Crystal & Symmetry & Method & Result & lab value \\
\hline
TlCl$_3$ (thallium trichloride) & I4/mmm & r²SCAN+rVV10 & density 4.50 g/cm³; energy above competing phases 96 meV/atom; cohesive energy 2.41 eV/atom & TlCl3 (C2/m): cohesive energy = 2.23 eV per atom (heats of formation); TlCl3 (monoclinic, C2/m): density = 4.7 g/cm³ \\
K3In2As3 & Cmce & DFT-HSE06 & theoretical band gap 1.43 eV & - \\
Ag2 Ca2 Sn2 Te5 & P3m1 & DFT-r2SCAN & volume 30.4 Å³/atom & - \\
Na$_3$SbS$_3$ (sodium thioantimonate(III)) & P2$_1$3 & strained cells' stresses (r²SCAN) & longitudinal modulus, as AMSET was given it 42 GPa & - \\
filled skutterudite EuRu$_4$P$_{12}$ & - & PBEsol, Reuss's bound at 300 K & Reuss bulk modulus at 300 K by PBEsol 169.7 GPa & - \\
Lu1 Ni1 Sn4 & Cmcm & DFT-r2SCAN & volume 22.5 Å³/atom & - \\
Fe1 Nb4 Si1 & P4/mcc & DFT-r2SCAN & largest atomic moment 1.86 μB; magnetisation 0.00 T; size of the spin polarisation at Fermi level 0.0 %; lead of parallel spins over the best other order -19 meV per magnetic atom & - \\
B2 Nb1 O6 Rb1 & Pmn2$_1$ & r²SCAN with independent particles and HSE06's gap, at long wavelengths & long-wave birefringence by independent particles 0.027; long-wave refractive index by independent particles 1.76 & B2 Nb1 O6 Rb1 (phase not stated): refractive index = 1.777 (at 589 nm, middle principal value) \\
Li$_2$CaGeO$_4$ (lithium calcium germanate) & I$\bar{4}$2m & DFT-r2SCAN & formation energy -2.45 eV/atom & - \\
Ir3Be5Si & I4mm & DFT-r2SCAN & density 11.38 g/cm³; cohesive energy 5.55 eV/atom; states at Fermi level 0.136 per eV per atom & - \\
Ba1 Be2 Pt3 & P6/mmm & DFT-r2SCAN & magnetic moment 0.00 μB/atom & - \\
Bi1 Cl1 O2 Pb1 & I4mm & at 0 K, r²SCAN+rVV10 & largest clamped Pockels coefficient r 4.22 pm/V; largest clamped n³r 52.5 pm/V; clamped n³r over the permittivity along the field in the best direction 2.06 pm/V & - \\